barium neptunium fluoride (BaNp2F11) (Ibam) / DFT (r2SCAN) / energy of formation: -3.9 eV per atom
Y2RuZn2 intermetallic (C2/m) / DFT (r2SCAN) / energy of formation: -0.4 eV per atom
platinum gallium phosphide (Pt5GaP) (P4/mmm) / DFT (r2SCAN) / energy of formation: -0.5 eV per atom
C7H6ClNS (P-1) / r2SCAN+rVV10 / energy of formation: -0.1 eV per atom
zirconium rhodium silicide (Zr2RhSi) (Amm2) / DFT (r2SCAN) / energy of formation: -0.9 eV per atom
La2CuZn5 intermetallic (Cmcm) / DFT (r2SCAN) / energy of formation: -0.3 eV per atom
NaOs2O2Cl6 (Immm) / r2SCAN+rVV10 / energy of formation: -1.1 eV per atom
C11H10Cl2N2NiO (P-1) / r2SCAN+rVV10 / energy of formation: -0.2 eV per atom
TaNiRu intermetallic (Cm) / DFT (r2SCAN) / energy of formation: -0.3 eV per atom
palladium protactinium sulfide (PdPaS3) (P2_1/c) / DFT (r2SCAN) / energy of formation: -1.3 eV per atom
calcium magnesium tantalum nitride (Ca4MgTa3N8) (R-3m) / DFT (r2SCAN) / energy of formation: -1.4 eV per atom
C16H18Cu4I4N6 (P-1) / r2SCAN+rVV10 / energy of formation: 0.0 eV per atom
sodium lanthanum bromide (Na2LaBr4) (Imma) / r2SCAN+rVV10 / energy of formation: -1.8 eV per atom
C12H2F8N2S4 (P21/c) / r2SCAN+rVV10 / energy of formation: -0.5 eV per atom
ErPS (Pnma) / DFT (r2SCAN) / energy of formation: -1.8 eV per atom
GdHS (P6_3/mmc) / DFT (r2SCAN) / energy of formation: -1.7 eV per atom
La8Ag intermetallic (I4/mmm) / DFT (r2SCAN) / energy of formation: 0.0 eV per atom
antiperovskite Co3PdN / DFT (r2SCAN) / energy of formation: 0.0 eV per atom
Ba2AuTe3 (Cmcm) / r2SCAN+rVV10 / energy of formation: -1.3 eV per atom
K3Hg2Cl2F5 (I4/mmm) / DFT (r2SCAN) / energy of formation: -2.1 eV per atom
Ba2MgAsP (Cmc2_1) / r2SCAN+rVV10 / energy of formation: -1.2 eV per atom
barium zirconium niobium oxide (BaZrNb2O8) (P-3m1) / DFT (r2SCAN) / energy of formation: -3.1 eV per atom
In2TaBr6 (P-1) / r2SCAN+rVV10 / energy of formation: -0.9 eV per atom
barium lutetium cobalt oxide (BaLu2CoO5) (Pnma) / r2SCAN+U / energy of formation: -3.1 eV per atom